Simulation summary

[PBEsol on HSE06 geometries] model 3 of the SiO2/Si(001) interface, regular Si-Si bond with added O (charge 0; 1.5 Å into the Si from the interface; nearest its centre are O at 0.4 Å, Si at 1.5 Å and Si at 1.5 Å) in a stack (remark: atoms' shifts narrowly missed their lab check; one small model of the interface): defect-induced ΔEB(Si 2p) (initial state, one atom 3.4 Å from the defect center, lower of 2 distinct values there) = -0.07 eV, initial-state Si 2p BE shift due to the defect for the atom with the higher of 2 distinct values 3.4 Å from its center = 0.23 eV, defect-induced ΔEB(Si 2p) (initial state, one atom 3.5 Å from the defect center, lower of 2 distinct values there) = -0.42 eV, initial-state Si 2p BE shift due to the defect for the atom with the higher of 2 distinct values 3.5 Å from its center = 0.44 eV, change in initial-state Si 2p binding energy caused by the defect at one atom 3.6 Å from its centre = 0.11 eV, defect-induced ΔEB(Si 2p) (initial state, one atom 3.7 Å from the defect center, lower of 2 distinct values there) = 0.06 eV